Calculated properties

According to transition-state theory on RPBE//r²SCAN+rVV10, the etch step (*O)3Si(OH) + HF(g) + MeOH(g) → (*O)3SiF + CH3OH(g) + H2O(g) (HF replacing OH, with MeOH as the proton's relay) on a-SiO2, surface OH number density = 4.1 per nm² (initial Si site coordination: 4 O at 1.59/1.61/1.64/1.65 Å, A_cell = 1.45 nm²) (remark: r2SCAN+rVV10 missed its lab check on barriers; one patch of a glass that a learned potential made; one site of one small amorphous model; the products lie above the transition state; the surface is metastable, as it has a lower form) has a log10 of the first-order rate constant in s⁻¹ for reaction of the adsorbed reactant at 25 °C of -11.0, a log10 of the first-order rate constant in s⁻¹ for reaction of the adsorbed reactant at 250 °C of -1.2 and a log10 of the first-order rate constant in s⁻¹ for reaction of the adsorbed reactant at 600 °C of 4.0. According to transition-state theory on r²SCAN+rVV10, the reaction SiHCl3(g) → SiCl3* + H* (dissociative adsorption) at two top atoms that surface each other across a trough (bare Si and bare Si) on otherwise H-terminated Si(110) (surface cell area 1.25 nm²) (remark: this method missed its lab check on barriers) has a log₁₀ of the first-order rate constant for reaction from the adsorbed state, in s⁻¹, at 800 °C of 11.7. At the transition-state theory on HSE06-D3(BJ)//r²SCAN+rVV10 level, the reaction SiH3CH3(g) → SiH3* + CH3* (dissociative adsorption; SiH3 goes to the Ge atom and CH3 to the Si atom) at the two atoms of one dimer (bare Si and bare Ge) on otherwise H-terminated Si(001)-(2×1) (surface cell area 2.36 nm²) (remark: r2SCAN+rVV10 missed its lab check on barriers) shows a log₁₀ of the first-order rate constant for reaction from the adsorbed state, in s⁻¹, at 800 °C of 5.6 and a log₁₀ of the first-order rate constant for reaction from the adsorbed state, in s⁻¹, at 1000 °C of 6.6.